First-principles data

1. NiEuGe$_{3}$(1 0 0) surface [I4mm], t$_{film}$ = 4.3 Å: HSE06 electron work function 4.2 eV
2. rock-salt PbTe [Fm$\bar{3}$m], vanadium-on-Pb substitution, 1/16 substitution: LDA total magnetic moment per cell 2.932 μ_B, highest spin magnetic moment among all atomic sites 2.844 μ_B
3. ZnAg$_{3}$Cu$_{3}$Ni [Amm2]: PBEsol volume 13 A^3/atom
4. beta-RbCO$_{2}$, F$_{\mathrm{O}}$ defect (site 1 of 2), 1/16 substitution: mBJ theoretical largest energy gap near the Fermi level 2.492 eV, theoretical HOMO-LUMO energy gap ΔE$_{HL}$ 2.308 eV
5. SnPt$_{3}$Sc$_{2}$(10$\bar{1}$0) surface [P$\bar{3}$m1], t$_{film}$ = 4.0 Å: vdW-DF3-opt2 theoretical energy band gap 0.0 eV
6. In3Al2Sb5 [I-4m2]: r2SCAN enthalpy of formation -0.2 eV/atom
7. Ba2Sr8Mg [C2/m], (110) surface, 6.1 Å film: r2SCAN+SOC electron work function 2.4 eV
8. Pt$_{2}$ZrSe$_{5}$Te [Cm], nanosheet, layer number N = 1: HSE06+D3 average nearest-neighbour interatomic distance 2.532 Å, thickness t measured between outermost atomic centres 3.177 Å, cell length a 6.346 Å, cell length b 11.01 Å
9. BiPu [Fm$\bar{3}$m], La$_{\mathrm{Pu}}$ defect, 1/16 substitution: HSE06 electronic DOS in a window of about ±0.4 eV centered on the Fermi energy 0.350 states/eV per atom, degree of spin polarisation around E$_{F}$ 79.26 %, total magnetic moment per cell 75.19 μ_B, highest spin magnetic moment among all atomic sites 5.139 μ_B
10. TiV [P4/nmm], (001) surface, 19.3 Å film: LDA (remark: doubtful: it includes the strain energy of another functional's geometry) specific surface energy 1.7 J/m2
11. CuNi$_{2}$Co$_{2}$ [P$\bar{3}$m1]: HSE06 theoretical energy band gap 0.0 eV
12. Ga6Se5S [P3m1], Hg substituting for Ga (site 4 of 6), 1 in 24: PBE0 theoretical largest energy gap near the Fermi level 1.589 eV, theoretical HOMO-LUMO energy gap ΔE$_{HL}$ 0.409 eV, total magnetic moment per cell 1 μ_B, highest spin magnetic moment among all atomic sites 0.081 μ_B
13. Ga$_{2}$Ru$_{2}$V$_{3}$ [R$\bar{3}$m]: PET-OMAD-S (machine-learned potential) G$_{H}$ 76.37 GPa, Hill-averaged Young's modulus 203.6 GPa, second-order elastic constant C$_{11}$ 323.4 GPa, second-order elastic constant C$_{12}$ 150.7 GPa, second-order elastic constant C$_{13}$ 130.8 GPa, second-order elastic constant C$_{33}$ 351.9 GPa
14. Pd$_{9}$ZrHf$_{2}$ [P4/mmm], neutral Zr$_{\mathrm{Pd}}$ defect (site 3 of 4), calculated in a cell of 24 atoms: SOGGA (remark: doubtful: the average over energy may be far from the value at the Fermi level itself, and can even change the other way) electronic DOS in a window of about ±0.4 eV centered on the Fermi energy 0.383 states/eV per atom
15. LiNaK$_{4}$P$_{2}$ [C2/m]: PBEsol directional harmonic mean hole mass ⟨1/m$_{h}$*⟩⁻¹ 1.001 m_e
16. Al$_{3}$GaZn$_{4}$La$_{2}$ [P$\bar{4}$m2]: PBEsol electronic DOS in a window of about ±0.4 eV centered on the Fermi energy 0.310 states/eV per atom
17. Ni$_{2}$CoMgC [P4/mmm], neutral Co$_{\mathrm{Mg}}$ defect, calculated in a cell of 30 atoms: r2SCAN electronic DOS in a window of about ±0.4 eV centered on the Fermi energy 0.567 states/eV per atom, degree of spin polarisation around E$_{F}$ -4.94 %, total magnetic moment per cell 10.34 μ_B, highest spin magnetic moment among all atomic sites 2.245 μ_B
18. monoclinic Sr$_{2}$SiO$_{4}$: SCAN+rVV10 (remark: doubtful: it includes the strain energy of another functional's geometry) enthalpy of formation -3.4 eV/atom [experiment: formation enthalpy -2329 kJ/mol (monoclinic)]
19. AuCu$_{3}$V$_{2}$ [Pm]: r2SCAN (remark: doubtful: it includes the strain energy of another functional's geometry) formation energy referenced to the Cmcm phases of VAu$_{2}$ and VCu$_{2}$ 12.62 meV/atom
20. TiZrMg$_{2}$O$_{6}$ [P4mm], vanadium-on-Ti substitution, 1/4 substitution: r2SCAN (remark: doubtful) highest spin magnetic moment among all atomic sites 0.766 μ_B
21. Mg2Cd3Te5 [R3m], (11-20) surface, 4.6 Å film: PBEsol specific surface energy 0.3 J/m2
22. AlFeCrW(1 1 0) surface [F$\bar{4}$3m], t$_{film}$ = 4.1 Å: HSE06 magnetization M 1.1 μB/atom
23. TlBr(10$\bar{1}$0) surface [P6$_{3}$/mmc], t$_{film}$ = 11.6 Å: sX-LDA (remark: doubtful: it includes the strain energy of another functional's geometry) specific surface energy 0.2 J/m2
24. Sr2CrTaO6 [I4/m]: GW (G0W0 from r2SCAN) (remark: not the ground state) theoretical largest energy gap near the Fermi level 3.244 eV, theoretical HOMO-LUMO energy gap ΔE$_{HL}$ 3.244 eV
25. ordered Sn$_{0.6}$Ge$_{0.4}$ [Cm], neutral V$_{\mathrm{Sn}}$ defect (site 2 of 6), Ge-rich limit, 30-atom supercell: PBEsol E$_{f}$ 1.8 eV
26. CuAu$_{4}$ [C2/m], neutral Au$_{\mathrm{Cu}}$ defect, Au-rich limit, 30-atom supercell: PBEsol E$_{f}$ 0.1 eV
27. PdSe2 [Pbca], In substituting for Pd, 1 in 8: rev-vdW-DF2 theoretical HOMO-LUMO energy gap ΔE$_{HL}$ 0.000 eV
28. SnPb$_{2}$CaTe$_{4}$ [P2/m]: HSE06 (remark: doubtful) directional harmonic mean hole mass ⟨1/m$_{h}$*⟩⁻¹ 0.095 m_e
29. Cu$_{7}$Ag$_{3}$(1 1 0) surface [Pmmm], t$_{film}$ = 6.1 Å: PET-OMAD-S (machine-learned potential) (remark: doubtful: the cells may differ in a second way, such as a distortion that only some of them made, so their differences needn't come from the stated change) specific surface energy 1.5 J/m2
30. CuAg$_{9}$(1 1 0) surface [P4/m], t$_{film}$ = 4.5 Å: HISS (remark: doubtful: the k-mesh, or the interpolation on it, may be too coarse) electron work function 4.0 eV
31. double perovskite WNiSr$_{2}$O$_{6}$ [I4/m], Fe$_{\mathrm{Ni}}$ defect, 1/4 substitution: PBEsol total magnetic moment per cell 6.001 μ_B, highest spin magnetic moment among all atomic sites 1.563 μ_B
32. IrSbAs(0 0 1) surface [P2$_{1}$/c], t$_{film}$ = 5.9 Å: LDA (remark: doubtful: it includes the strain energy of another functional's geometry) specific surface energy 1.3 J/m2